DFT results

With r2SCAN, we obtain for one additional F atom incorporated in an amorphous Ti35Si22N43 matrix (in one cell, at the most stable site, with nearby atoms Ti 1.99, Ti 2.10, N 2.69 Å away, without zero-point energy) (remark: not checked against measurements; a learned potential made the glass) a solution energy at the most stable site (per atom, from F2 gas) of -4.67 eV. With RPBE on rescaled r²SCAN geometries, we obtain for one additional O atom incorporated in an amorphous W36Si14N50 matrix (zero-point energy omitted, average of the model structures) (remark: not checked against measurements; a learned potential made the glass) a solution energy at the most stable site (per atom, from triplet O2 gas) of -3.43 eV. With r2SCAN, we obtain for one additional O atom incorporated in an amorphous Ir45Ta55 matrix (single cell, lowest-energy site, Ta neighbors at 2.00, 2.04, 2.06 and 2.10 Å, no ZPE) (remark: not checked against measurements; a site's energy may be too low, if the glass itself settled; a learned potential made the glass) a solution energy at the most stable site (per atom, from triplet O2 gas) of -3.69 eV. With PBEsol on rescaled r²SCAN geometries, we obtain for one additional O atom incorporated in an amorphous Ti35Si22N43 matrix (zero-point energy omitted, average of the model structures) (remark: not checked against measurements; a site's energy may be too low, if the glass itself settled; a most stable site has a host atom moved to another place, and a lower one may have been missed; a learned potential made the glass) a solution energy at the most stable site (per atom, from triplet O2 gas) of -4.04 eV. Calculations on an extra O atom in amorphous Ta75Si25 (mean over cells, without zero-point energy) with r2SCAN (remark: not checked against measurements; the glass itself settled at a site, which makes this unsure; a learned potential made the glass) yield a solution energy at the most stable site (per atom, from triplet O2 gas) of -4.06 eV. Calculations on one additional H atom incorporated in an amorphous TaN matrix (one simulation cell, energetically preferred site, three Ta atoms at 1.90, 1.94 and 1.98 Å, ZPE neglected) with RPBE on rescaled r²SCAN geometries (remark: not checked against measurements; a learned potential made the glass) yield a solution energy at the most stable site (per atom, from H2 gas) of -0.11 eV. With r2SCAN, we obtain for an extra H atom in amorphous Mo2C (mean over cells, without zero-point energy) (remark: not checked against measurements; a learned potential made the glass) a solution energy at the most stable site (per atom, from H2 gas) of -0.15 eV. With r2SCAN, we obtain for one additional N atom incorporated in an amorphous Ti42Si8N50 matrix (in one cell, at the most stable site, with nearby atoms Si 1.72, Ti 2.09, Ti 2.12, Ti 2.27, Ti 2.60 Å away, without zero-point energy) (remark: not checked against measurements; the glass itself settled at a site, which makes this unsure; a learned potential made the glass) a solution energy at the most stable site (per atom, from N2 gas) of -2.26 eV. Calculations on one additional N atom incorporated in an amorphous TiSi matrix (in one cell, at the most stable site, with nearby atoms Si 1.80, Ti 2.06, Ti 2.07, Ti 2.19, Ti 2.19, Ti 2.35 Å away, without zero-point energy) with r2SCAN (remark: not checked against measurements; a learned potential made the glass) yield a solution energy at the most stable site (per atom, from N2 gas) of -2.34 eV. Calculations on an extra F atom in amorphous WSi2 (in one cell, at the most stable site, with nearby atoms Si 1.64, Si 2.47, Si 2.76 Å away, without zero-point energy) with RPBE on rescaled r²SCAN geometries (remark: not checked against measurements; a most stable site has a host atom moved to another place, and a lower one may have been missed; a learned potential made the glass) yield a solution energy at the most stable site (per atom, from F2 gas) of -2.27 eV. Calculations on one additional N atom incorporated in an amorphous Ti37Al27C36 matrix (in one cell, at the most stable site, with nearby atoms Al 1.92, Al 1.93, Ti 2.13, Ti 2.15, Ti 2.20 Å away, without zero-point energy) with PBEsol on rescaled r²SCAN geometries (remark: not checked against measurements; a learned potential made the glass) yield a solution energy at the most stable site (per atom, from N2 gas) of -1.72 eV. With r2SCAN, we obtain for one additional Cl atom incorporated in an amorphous MoN matrix (in one cell, at the most stable site, with nearby atoms Mo 2.38, Mo 2.41, Mo 2.49, N 2.61, N 2.71 Å away, without zero-point energy) (remark: not checked against measurements; the glass itself settled at a site, which makes this unsure; a most stable site has a host atom moved to another place, and a lower one may have been missed; a learned potential made the glass) a solution energy at the most stable site (per atom, from Cl2 gas) of -0.97 eV. With r2SCAN, we obtain for one additional N atom incorporated in an amorphous TaN matrix (in one cell, at the most stable site, with nearby atoms Ta 2.05, Ta 2.07, Ta 2.16, Ta 2.22, Ta 2.34 Å away, without zero-point energy) (remark: not checked against measurements; the glass itself settled at a site, which makes this unsure; a most stable site has a host atom moved to another place, and a lower one may have been missed; a learned potential made the glass) a solution energy at the most stable site (per atom, from N2 gas) of -1.78 eV. With RPBE on rescaled r²SCAN geometries, we obtain for one additional H atom incorporated in an amorphous Pd78Cu6Si16 matrix (single cell, lowest-energy site, Pd neighbors at 1.81, 1.81, 1.87 and 1.87 Å, no ZPE) (remark: the same calculation in r2SCAN missed its lab check on diffusion barriers; a learned potential made the glass) a solution energy at the most stable site (per atom, from H2 gas) of -0.07 eV. With RPBE on rescaled r²SCAN geometries, we obtain for one additional F atom incorporated in an amorphous Ta4N5 matrix (zero-point energy omitted, average of the model structures) (remark: not checked against measurements; a most stable site has a host atom moved to another place, and a lower one may have been missed; a learned potential made the glass) a solution energy at the most stable site (per atom, from F2 gas) of -3.64 eV. With PBEsol on rescaled r²SCAN geometries, we obtain for one additional O atom incorporated in an amorphous Ru72B28 matrix (single cell, lowest-energy site, Ru neighbors at 1.98, 1.98, 2.01 and 2.02 Å, no ZPE) (remark: not checked against measurements; a learned potential made the glass) a solution energy at the most stable site (per atom, from triplet O2 gas) of -0.58 eV. With r2SCAN, we obtain for an extra O atom in amorphous WN (in one cell, at the most stable site, with nearby atoms W 2.08, W 2.10, W 2.12, W 2.18 Å away, without zero-point energy) (remark: not checked against measurements; a learned potential made the glass) a solution energy at the most stable site (per atom, from triplet O2 gas) of -2.90 eV. With r2SCAN, we obtain for an extra F atom in amorphous Ru50Ta50 (in one cell, at the most stable site, with nearby atoms Ta 2.09, Ta 2.20, Ta 2.30, Ta 2.42 Å away, without zero-point energy) (remark: not checked against measurements; a learned potential made the glass) a solution energy at the most stable site (per atom, from F2 gas) of -2.54 eV. With RPBE on rescaled r²SCAN geometries, we obtain for an extra H atom in amorphous Ta50N32O18 (in one cell, at the most stable site, with nearby atoms Ta 1.94, Ta 1.97, O 2.28 Å away, without zero-point energy) (remark: not checked against measurements; a learned potential made the glass) a solution energy at the most stable site (per atom, from H2 gas) of -0.21 eV. With r2SCAN, we obtain for one additional F atom incorporated in an amorphous Ta36Si14N50 matrix (in one cell, at the most stable site, with nearby atoms Ta 2.07, Ta 2.09, N 2.49 Å away, without zero-point energy) (remark: not checked against measurements; a learned potential made the glass) a solution energy at the most stable site (per atom, from F2 gas) of -4.24 eV. With r2SCAN, we obtain for one additional O atom incorporated in an amorphous TiSi matrix (zero-point energy omitted, average of the model structures) (remark: not checked against measurements; a site's energy may be too low, if the glass itself settled; a most stable site has a host atom moved to another place, and a lower one may have been missed; a learned potential made the glass) a solution energy at the most stable site (per atom, from triplet O2 gas) of -4.04 eV. Calculations on one additional H atom incorporated in an amorphous Ta2N matrix (zero-point energy omitted, average of the model structures) with RPBE on rescaled r²SCAN geometries (remark: not checked against measurements; a learned potential made the glass) yield a solution energy at the most stable site (per atom, from H2 gas) of -0.40 eV.